First-principles data

1. tantalum (Ta) (Pmma): DFT-r2SCAN density 16.55 g/cm³, formation energy with respect to competing phases 69 meV/atom, cohesive energy 7.90 eV per atom, DOS(EF) 0.96 per eV per atom; vs lab value: Ta (Im-3m): density 16600 kg/m³ (at STP); Ta (bcc, Im-3m): cohesive energy 8.1 eV per atom
2. CdZn2Cl5 (C2/m): r2SCAN+rVV10 density 3.59 g/cm³, formation energy with respect to competing phases 28 meV/atom, cohesive energy 2.72 eV per atom
3. Li3MgSiN3 (Pbca): DFT-r2SCAN density 2.48 g/cm³, formation energy with respect to competing phases 57 meV/atom, cohesive energy 4.12 eV per atom
4. BaYZr3Os2SnS (P4/nmm): DFT-r2SCAN density 7.85 g/cm³, formation energy with respect to competing phases 33 meV/atom, cohesive energy 6.10 eV per atom, DOS(EF) 0.50 per eV per atom
5. Bi3RuNb12O36 (Pm): DFT-r2SCAN density 6.10 g/cm³, formation energy with respect to competing phases 61 meV/atom, cohesive energy 6.24 eV per atom
6. Ra5Sb4Te3 (R-3m): r2SCAN+rVV10 density 6.49 g/cm³, formation energy with respect to competing phases 50 meV/atom, cohesive energy 3.61 eV per atom, DOS(EF) 0.08 per eV per atom
7. B2CS (I-42d): DFT-r2SCAN density 3.09 g/cm³, formation energy with respect to competing phases 78 meV/atom, cohesive energy 5.94 eV per atom
8. Y2MgTe4 (R-3m): r2SCAN+rVV10 density 5.27 g/cm³, formation energy with respect to competing phases 72 meV/atom, cohesive energy 4.36 eV per atom
9. Ca2U2O7 (Fd-3m): DFT-r2SCAN density 6.65 g/cm³, formation energy with respect to competing phases 97 meV/atom, cohesive energy 6.65 eV per atom
10. Ta3OsSi3 (Cmcm): DFT-r2SCAN density 12.90 g/cm³, formation energy with respect to competing phases 127 meV/atom, cohesive energy 7.06 eV per atom, DOS(EF) 0.48 per eV per atom
11. CoPtP (P4/nmm): DFT-r2SCAN density 12.58 g/cm³, formation energy with respect to competing phases 50 meV/atom, cohesive energy 5.02 eV per atom, DOS(EF) 0.24 per eV per atom
12. SbAsO4 (P21/m): r2SCAN+D4 density 4.88 g/cm³, formation energy with respect to competing phases 26 meV/atom
13. α-lanthanum metaborate: DFT-r2SCAN density 4.21 g/cm³, formation energy with respect to competing phases 5 meV/atom, cohesive energy 6.90 eV per atom; vs lab value: density 4.2 g/cm³ (single crystal, X-ray density, X-ray diffraction)
14. sodium cuprate(III) (NaCuO2) (Cmcm): r2SCAN+U density 3.82 g/cm³, formation energy with respect to competing phases 12 meV/atom
15. ordered Ga0.5Al0.5BO3 (P2/c): DFT-r2SCAN density 4.31 g/cm³, formation energy with respect to competing phases 5 meV/atom, cohesive energy 6.20 eV per atom
16. Tc3Ge (P6_3/mmc): DFT-r2SCAN density 10.69 g/cm³, formation energy with respect to competing phases 155 meV/atom, cohesive energy 5.60 eV per atom, DOS(EF) 1.08 per eV per atom